Computed values

Formula & System & Functional & Remark & Result \\
\hline
a-HfO$_2$ (6.7 OH/nm²) & surface O atom (bonded to 2 Hf, and to Si of the adsorbate; 1.3 Å below the adsorbate-free surface's top heavy atom) beside reacted SiH2 (turned into H3OSi (with OH from the slab, on O)), surface coverage 0.84 nm⁻² & r2SCAN on r2SCAN+rVV10 geometries & one small patch, and a learned potential made the glass; other products may be lower & atoms-in-molecules (AIM) charge on O in the ground state -1.52 e; Bader charge of O with the core hole (hole charge included) -0.90 e \\
clean β-Ga$_2$O$_3$(010) surface & O atom (bonded to C, and to 2 Ga of the surface) of intact adsorbed HCOOH, surface coverage 0.73 nm⁻² & r2SCAN on r2SCAN+rVV10 geometries & the surface is metastable, as it has a lower form; at best metastable, as a reacted form is lower; a bond of the surface opens & atoms-in-molecules (AIM) charge on O in the ground state -1.23 e; Bader charge of O with the core hole (hole charge included) -0.74 e; number of electrons gained by the adsorbate on core-hole formation from Bader analysis, which overestimates the charge transfer 0.39 \\